Simulation summary

- Mo₂O₁₁P₂ in Pc: r2SCAN+U mass per unit volume 3.47 g/cm3, energy above the lowest-energy combination of other phases 38 meV per atom
- Mg₂La₃ in I4/mmm: r2SCAN meta-GGA mass per unit volume 4.67 g/cm3, energy above the lowest-energy combination of other phases 11 meV per atom, atomisation energy per atom 3.14 eV/atom, Fermi-level density of states 1.13 per eV per atom
- In₃TlCd₇Rb₃Sb₁₃ in Cm: r2SCAN+rVV10 mass per unit volume 5.94 g/cm3, atomisation energy per atom 2.41 eV/atom
- Ge₅Te₄Se in R3m: r2SCAN+rVV10 mass per unit volume 6.01 g/cm3, energy above the lowest-energy combination of other phases 40 meV per atom, atomisation energy per atom 3.35 eV/atom
- Ag₂PdLi₂ in R-3m: rev-vdW-DF2 mass per unit volume 7.25 g/cm3, Fermi-level density of states 0.28 per eV per atom
- MoCu₂O₄ in I-42d: r2SCAN+U mass per unit volume 5.07 g/cm3, energy above the lowest-energy combination of other phases 46 meV per atom
- TcNb₅Hf₂ in Pmm2: r2SCAN meta-GGA mass per unit volume 10.41 g/cm3, energy above the lowest-energy combination of other phases 34 meV per atom, atomisation energy per atom 6.51 eV/atom, Fermi-level density of states 1.06 per eV per atom
- rutile-type tungsten dioxide: r2SCAN meta-GGA mass per unit volume 10.86 g/cm3, energy above the lowest-energy combination of other phases 87 meV per atom, atomisation energy per atom 6.55 eV/atom, Fermi-level density of states 0.26 per eV per atom; vs experimental value: WO2 (P21/c): cohesive energy = 6.71 eV per atom (heats of formation); WO2 (δ, P21/c): density = 10.82 g/cm³ (theoretical (X-ray) density)
- Al2BiSb2 in P3m1: r2SCAN meta-GGA mass per unit volume 5.43 g/cm3, energy above the lowest-energy combination of other phases 28 meV per atom, atomisation energy per atom 3.10 eV/atom, Fermi-level density of states 0.09 per eV per atom
- TiMg₂B₆ in P6/mmm: r2SCAN meta-GGA mass per unit volume 3.24 g/cm3, energy above the lowest-energy combination of other phases 4 meV per atom, atomisation energy per atom 5.52 eV/atom, Fermi-level density of states 0.18 per eV per atom
- Tl2Ca2O5 in Cmcm: r2SCAN meta-GGA mass per unit volume 7.49 g/cm3, energy above the lowest-energy combination of other phases 18 meV per atom, atomisation energy per atom 4.36 eV/atom
- α-ZrSi in Pnma: r2SCAN meta-GGA mass per unit volume 5.61 g/cm3, energy above the lowest-energy combination of other phases -102 meV per atom, atomisation energy per atom 6.16 eV/atom, Fermi-level density of states 0.22 per eV per atom; vs experimental value: density = 5.56 g/cm³ (B27 orthorhombic)
- ZrBiYO₅ in R3m: r2SCAN+rVV10 mass per unit volume 7.32 g/cm3, energy above the lowest-energy combination of other phases 122 meV per atom, atomisation energy per atom 6.34 eV/atom
- PbSn3Se4 in P21/m: r2SCAN+rVV10 mass per unit volume 6.62 g/cm3, energy above the lowest-energy combination of other phases 14 meV per atom, atomisation energy per atom 3.55 eV/atom
- In₄CdP₄Se in R3m: r2SCAN+rVV10 mass per unit volume 4.94 g/cm3, energy above the lowest-energy combination of other phases 11 meV per atom, atomisation energy per atom 3.30 eV/atom
- zinc(II) selenide in Fm-3m: r2SCAN meta-GGA mass per unit volume 6.38 g/cm3, energy above the lowest-energy combination of other phases 319 meV per atom, atomisation energy per atom 2.53 eV/atom, Fermi-level density of states 0.23 per eV per atom; vs experimental value: ZnSe (F-43m): cohesive energy = 2.58 eV per atom (bulk 3D crystal); ZnSe (sphalerite, F-43m): density = 5.28 g/cm³
- CeCaN₂ in I4₁/amd: r2SCAN meta-GGA mass per unit volume 5.53 g/cm3, energy above the lowest-energy combination of other phases -143 meV per atom, atomisation energy per atom 5.43 eV/atom
- Li2TeO3 in P-1: r2SCAN+D4 mass per unit volume 3.94 g/cm3, energy above the lowest-energy combination of other phases -32 meV per atom
- Sc₇O₈ in Fm-3m: r2SCAN meta-GGA mass per unit volume 4.28 g/cm3, energy above the lowest-energy combination of other phases 84 meV per atom, atomisation energy per atom 6.74 eV/atom, Fermi-level density of states 0.31 per eV per atom
- CuAsSe in Pnma: r2SCAN meta-GGA mass per unit volume 5.62 g/cm3, atomisation energy per atom 3.27 eV/atom, Fermi-level density of states 0.09 per eV per atom; vs experimental value: CuAsSe (Pbcn): density = 5.5 g/cm³ (single crystal, measured density)
- TiTl₂OS₂ in P2₁/c: r2SCAN+rVV10 mass per unit volume 5.95 g/cm3, energy above the lowest-energy combination of other phases 65 meV per atom, atomisation energy per atom 4.51 eV/atom
- LLF in Pbcn: r2SCAN meta-GGA mass per unit volume 4.14 g/cm3, atomisation energy per atom 5.44 eV/atom; vs experimental value: LiLuF4 (I41/a): density = 6.15 g/cm³
- Hf₃LuC₄ in Cmmm: r2SCAN meta-GGA mass per unit volume 12.22 g/cm3, atomisation energy per atom 7.62 eV/atom, Fermi-level density of states 0.264 per eV per atom
- WBO₄ in I4₁/amd: r2SCAN+U mass per unit volume 8.05 g/cm3, energy above the lowest-energy combination of other phases 27 meV per atom
- Hf₂MgN₃ in Pnma: r2SCAN meta-GGA mass per unit volume 10.46 g/cm3, energy above the lowest-energy combination of other phases 5 meV per atom, atomisation energy per atom 6.57 eV/atom, Fermi-level density of states 0.15 per eV per atom
- Zr2N2Te in P-3m1: r2SCAN meta-GGA mass per unit volume 6.69 g/cm3, energy above the lowest-energy combination of other phases -59 meV per atom, atomisation energy per atom 6.28 eV/atom, Fermi-level density of states 0.11 per eV per atom
- TiOSe in P2₁3: r2SCAN+U mass per unit volume 5.50 g/cm3, energy above the lowest-energy combination of other phases 186 meV per atom
- LuNi2Cu2Al in Cmmm: r2SCAN meta-GGA mass per unit volume 8.79 g/cm3, energy above the lowest-energy combination of other phases 24 meV per atom, atomisation energy per atom 4.57 eV/atom, Fermi-level density of states 0.48 per eV per atom
- ZnW₂V₂Ti₂ in P4/mmm: r2SCAN meta-GGA mass per unit volume 9.96 g/cm3, atomisation energy per atom 5.23 eV/atom, Fermi-level density of states 1.034 per eV per atom
- YZr2Pt2CuSb4 in Cc: r2SCAN meta-GGA mass per unit volume 9.44 g/cm3, atomisation energy per atom 4.95 eV/atom
- Ti₃Sc₂YB₁₂ in P6/mmm: r2SCAN meta-GGA mass per unit volume 4.37 g/cm3, energy above the lowest-energy combination of other phases 13 meV per atom, atomisation energy per atom 6.52 eV/atom, Fermi-level density of states 0.24 per eV per atom
- Ag₂Ba₃Li₂NaPo₂Te₆ in Cmm2: r2SCAN+rVV10 mass per unit volume 6.23 g/cm3, energy above the lowest-energy combination of other phases 20 meV per atom, atomisation energy per atom 3.46 eV/atom, Fermi-level density of states 0.10 per eV per atom